| Crystal | System | Functional | Remark | Nuclear quadrupole coupling constant C_Q of ¹⁷O [MHz] | EFG asymmetry parameter η |
|---|---|---|---|---|---|
| a-InGaZnO₄ obtained at a quenching rate of 3 K ps⁻¹ | O atom (bonded to 1 In, 1 Ga and 2 Zn; 2.93 Å from the defect) at interstitial H (charge -1; as H on metal; nearest metals Zn at 1.7 Å, In at 1.8 Å, In at 2.8 Å, Ga at 3.3 Å and Zn at 3.5 Å) | r²SCAN | such values missed their lab check; a learned potential made the glass; usually not the lowest form at this charge | -2.60 | 0.83 |